Simulation summary

## spinel CdCr2S4 [Fd-3m], spins alternating (001) planes
LAK results
remark: doubtful: it includes the strain energy of another functional's geometry
energy relative to the ferromagnetic start: 41.95 meV per Cr atom

## Cr4TaC5 [No. 166], treated as non-magnetic
PBE results
remark: doubtful: it includes the strain energy of another functional's geometry
energy relative to the ferromagnetic start: 64.19 meV per Cr atom

## CrTaO4 [Pmn21], spins alternating (001) planes
PBE+U results
remark: doubtful: it includes the strain energy of another functional's geometry
energy relative to the ferromagnetic start: 68.42 meV per Cr atom

## spinel Cr2CdO4, treated as non-magnetic
HSE06 results
remark: doubtful: it includes the strain energy of another functional's geometry
energy relative to the ferromagnetic start: 3284 meV per Cr atom

## TaCrC2 [No. 166], treated as non-magnetic
r2SCAN results
energy relative to the ferromagnetic start: 688.2 meV per Cr atom

## CrInO3 [No. 33], ferromagnetic (010) planes stacked antiferromagnetically
PBE+U results
remark: doubtful: it includes the strain energy of another functional's geometry
energy relative to the ferromagnetic start: 12.09 meV per Cr atom

## Cr2OSe [No. 115], treated as non-magnetic
PBE results
remark: doubtful: it includes the strain energy of another functional's geometry
energy relative to the ferromagnetic start: 822.3 meV per Cr atom

## Cr4CdMgSe8 [No. 216], ferromagnetic (001) planes stacked antiferromagnetically
PBE results
remark: doubtful: it includes the strain energy of another functional's geometry
energy relative to the ferromagnetic start: 67.93 meV per Cr atom

## Cr2Zr4C3N3 [No. 99], treated as non-magnetic
PBEsol results
remark: doubtful: it includes the strain energy of another functional's geometry
energy relative to the ferromagnetic start: 314.7 meV per Cr atom

## CrTa2C2 [No. 166], treated as non-magnetic
PBE results
remark: doubtful: it includes the strain energy of another functional's geometry
energy relative to the ferromagnetic start: 189.8 meV per Cr atom

## CrSBr [No. 59], ferromagnetic (010) planes stacked antiferromagnetically
r2SCAN results
remark: doubtful: it includes the strain energy of another functional's geometry
energy relative to the ferromagnetic start: 67.69 meV per Cr atom

## CrCaF4 [No. 140], treated as non-magnetic
AM05+U results
remark: doubtful: it includes the strain energy of another functional's geometry
energy relative to the ferromagnetic start: 3600 meV per Cr atom